Formula; Symmetry; Method; Formation energy from the elements [eV per atom]
cubic Pd7In; Fm-3m; LDA; -0.24
monoclinic GdAl23GeSi5O48; Pm; r²SCAN; -3.15
MgHg2ZnTe4; I-42m; r²SCAN+rVV10; -0.46
C54 TiGe2; Fddd; BEEF-vdW; -0.36
rhombohedral Ni4In2RhRuO12; R3; r²SCANh; -1.32
tetragonal ScNi3; P41212; r²SCAN; -0.38
CoNi2; P63/mmc; r²SCAN; 0.01
orthorhombic LaAg2Sb2; Cmcm; r²SCAN+rVV10; -0.65
monoclinic KBa5BiZn3Ge5O21; P21; r²SCAN; -2.17
tetragonal Zr2Ti5Al13; P4/mmm; r²SCAN; -0.42
tetragonal Ta3Au; P4mm; r²SCAN; -0.08
orthorhombic Hf4ReZn3; Pmmm; GGA-PBEsol; -0.29
orthorhombic La3Ge5; Cmcm; r²SCAN; -0.81
cubic Cs2NaAsO3; P213; r²SCAN+rVV10; -1.70
triclinic SrSn3Nb8O24; P1; r²SCAN; -2.71
Ba3AgN; Pm-3m; GGA-PBEsol; -0.28